Simulation summary

Crystal; Space group; Theory; Remark; net magnetic moment μ [μB/atom]
As3Ni4Se5; R3, #146; r2SCAN+rVV10; -; 0.06
orthorhombic silicon(IV) selenide; Ibam, #72; r2SCAN+rVV10; -; 0.00
MnNi6As; Fm-3m; r2SCAN; -; 0.86
Al2InP3; Cc, #9; r2SCANh; -; 0.00
Bi4CdTe7; P-3m1, #164; HSE06+D3; -; 0.00
Mo9NiSi6; I-42m, #121; r2SCAN; -; 0.00
InS4Zr2; P2/m, #10; r2SCAN+rVV10; -; 0.00
CaMg2N2; P-3m1; r2SCAN; -; 0.00
KSrPO4; Pnma; r2SCAN+rVV10; -; 0.00
BiIn2P; I-42d, #122; r2SCAN+rVV10; -; 0.00
CScTa; P-3m1, #164; r2SCAN; -; 0.00
Mg4O5V; C2/m, #12; r2SCAN+U; -; 0.00
AgF6Sn; P-1, #2; PBEsol; -; 0.00
CuPt-ordered AlAs2Ga; -; HSE06+D3; -; 0.00
thortveitite (scandium pyrosilicate); -; HSE06; -; 0.00
bismuth vanadium tetraoxide; Pnna, #52; r2SCAN+rVV10; -; 0.00
pašavaite (Pb2Pd3Te2); -; r2SCAN; -; 0.00
CoSc4Zn3; P4/mmm, #123; r2SCAN; -; 0.00
divanadium trisulfate; P21/c, #14; r2SCAN+U; -; 0.24
HfPt8; I4/mmm, #139; r2SCAN+rVV10; -; 0.00
As2CuMn2O2Sr2; I-4m2, #119; r2SCAN; -; 0.01
CsPt2Te3; R-3m, #166; r2SCAN+rVV10; -; 0.00
CuGeSr; P-6m2, #187; r2SCAN; -; 0.00
Ag3BiTe3; R-3, #148; r2SCAN; -; 0.00
Sr3B2N4; Pm-3m; r2SCAN+rVV10; -; 0.00
TiIr3Al2; P-3m1; r2SCAN; the magnetic order is undecided; 0.16
Hg2Ge2AsP3; C2; HSE06+D3; -; 0.00
AgSTl; Pnma, #62; r2SCAN+rVV10; -; 0.00
AuCuS; Cmme, #67; HSEsol; -; 0.00
BaO6TeZr; P-31c, #163; r2SCAN; -; 0.00
BaBiPt; P-6m2, #187; r2SCAN+rVV10; -; 0.00
InS2Ta; P-6m2, #187; r2SCAN+rVV10; -; 0.00